Calculated properties

- transition state of the gas-phase protolysis Rh(Me-amd)(CO)2 + PH3 → Rh(PH2)(CO)2 + HMe-amd, singlet path; HMe-amd: N,N'-dimethylacetamidine, Me-amd: N,N'-dimethylacetamidinate: ωB97X-D3(BJ) H-N distance (forming bond) 1.56 Å, Mayer bond order of the forming H-N bond 0.18
- the product complex of the gas-phase protolysis Ti(N(CH3)2)4 + (CH3)3CNH2 → Ti((CH3)3CNH)(N(CH3)2)3 + HN(CH3)2, singlet: ωB97X-D3(BJ) r(H–N) for the bond made in the reaction 1.01 Å, Mayer bond order (MBO) of the H–N bond created during the reaction 0.94
- transition state of the gas-phase silylation Cu(iPr-amd) + SiH2Cl2 → Cu(SiHCl2) + HiPr-amd, singlet path; HiPr-amd: N,N'-diisopropylacetamidine, iPr-amd: N,N'-diisopropylacetamidinate: ωB97X-D3(BJ) H-N distance (forming bond) 1.49 Å, Mayer bond order of the forming H-N bond 0.18
- the transition state of the gas-phase protolysis Nb(N(CH3)2)5 + CH3OH → Nb(N(CH3)2)4(CH3O) + HN(CH3)2, singlet path: ωB97X-D3(BJ) H-N distance (forming bond) 1.40 Å, Mayer bond order of the forming H-N bond 0.30
- transition state of the gas-phase protolysis SiH(N(CH3)2)3 + HI → SiHI(N(CH3)2)2 + HN(CH3)2, step 2 of 2 on the singlet surface: ωB97X-D3(BJ) r(H–N) for the bond made in the reaction 1.02 Å, Mayer bond order (MBO) of the H–N bond created during the reaction 0.90